Formula & Space group & Method & Result \\
\hline
GaLa3Se7Zn & P6_3 & r²SCAN+rVV10 & average electron effective mass 0.67 m0 \\
(H3O)K2UO2(C2O4)2(HSeO3)·H2O & P-1 & r²SCAN+U & electron occupation of the 4p subshell per selenium atom 2.1; centroid of the occupied Se 4p PDOS (E_VBM = 0) -4.57 eV \\